ωB97X-D3(BJ) run on pre-reaction complex of the gas-phase ligand exchange MoF5 + SiH3N(CH3)2 → Mo(N(CH3)2)F4 + SiH3F, doublet state finished: Mo-F distance (bond that the reaction breaks) = 1.84 Å, Mo-F Mayer bond order (bond that the reaction breaks) = 0.89, Si-N distance (bond that the reaction breaks) = 1.80 Å, Si-N Mayer bond order (bond that the reaction breaks) = 0.85, Mo-N distance (bond that the reaction forms) = 2.26 Å, Mo-N Mayer bond order (bond that the reaction forms) = 0.46